First-principles data

gas-phase ligand exchange MoO$_{2}$F$_{2}$ + CH$_{3}$CH(CH$_{3}$)OH → MoO$_{2}$(CH$_{3}$CH(CH$_{3}$)O)F + HF / CCSD(T)//ωB97X-D3(BJ) (remark: the same calculation in ωB97M-V missed its lab check on activation energies; its basis overbinds saddles with such heavy atoms, so the barrier is probably too low) / activation enthalpy at 298 K relative to the separated reactants on the singlet surface: -9.5 kJ mol⁻¹
gas-phase insertion MoCp2Cl2 + SiH2 → Mo(SiH2Cl)Cp2Cl / r2SCAN-D4//ωB97X-D3(BJ) (remark: the same calculation in ωB97M-V missed its lab check on activation energies; spin-contaminated) / activation enthalpy at 298 K relative to the separated reactants on the singlet surface: -61.4 kJ mol⁻¹
reaction of SiCl(CH$_{3}$)$_{3}$ with CH$_{3}$CH$_{2}$OH to form Si(CH$_{3}$)$_{3}$(OCH$_{2}$CH$_{3}$) and HCl in the gas phase / PBE0-D3(BJ)//ωB97X-D3(BJ) (remark: the same calculation in ωB97M-V missed its lab check on activation energies) / activation enthalpy at 298 K relative to the separated reactants on the singlet surface: 89.1 kJ mol⁻¹
gas-phase ligand-exchange reaction SiBr$_{4}$ + SiH(CH$_{3}$)$_{3}$ → SiHBr$_{3}$ + SiBr(CH$_{3}$)$_{3}$ / PW6B95-D3(BJ)//ωB97X-D3(BJ) (remark: not checked against measurements) / activation enthalpy at 298 K relative to the separated reactants on the singlet surface: 146.1 kJ mol⁻¹
the gas-phase protolysis HfI4 + CH3SH → Hf(CH3S)I3 + HI / ωB97M-V//ωB97X-D3(BJ) (remark: this method missed its lab check on activation energies) / activation enthalpy at 298 K relative to the separated reactants on the singlet surface: 64.1 kJ mol⁻¹
protolytic ligand exchange Nb(N(CH$_{3}$)$_{2}$)5 + N$_{2}$H$_{4}$ → Nb(N(CH$_{3}$)$_{2}$)4(NH$_{2}$NH) + HN(CH$_{3}$)$_{2}$ in the gas phase / ωB97M-V//ωB97X-D3(BJ) (remark: this method missed its lab check on activation energies) / activation enthalpy at 298 K relative to the separated reactants on the singlet surface: 28.2 kJ mol⁻¹
reaction of B(CH$_{3}$)$_{2}$(OH) with H$_{2}$O to form B(CH$_{3}$)(OH)$_{2}$ and CH$_{4}$ in the gas phase / r2SCAN-D4//ωB97X-D3(BJ) (remark: the same calculation in ωB97M-V missed its lab check on activation energies) / activation enthalpy at 298 K relative to the separated reactants on the singlet surface: 104.5 kJ mol⁻¹
reaction of Ta(CH$_{3}$O)$_{2}$Br$_{3}$ with CH$_{3}$OH to form Ta(CH$_{3}$O)$_{3}$Br$_{2}$ and HBr in the gas phase / r2SCAN-D4//ωB97X-D3(BJ) (remark: the same calculation in ωB97M-V missed its lab check on activation energies; the saddle lies below the separated products) / activation enthalpy at 298 K relative to the separated reactants on the singlet surface: -15.4 kJ mol⁻¹